1. step SiH₂OCH(CH₃)₂* → CH₃CH(CH₃)O* + SiH₂* on the (131) surface of C54-TiSi₂ (a < b < c) with Si/Ti termination: rev-vdW-DF2 oxygen-silicon distance in the activated complex (bond being broken) 2.22 Å, TS imaginary mode frequency with a frozen slab (absolute value) 205 cm⁻¹, net charge on the adsorbate at the saddle point (Bader partitioning) -0.58 e, ZPE(TS) − ZPE(reactant state) -0.03 eV